First-principles data

We ran PBE on NiAs-type TiS (no spin) and found that its bulk modulus B_0 is 139 GPa.

When Ba₂MgB₂O₆ [R-3m] is calculated with G0W0 with spin-orbit coupling, the calculated band gap is 7.7 eV.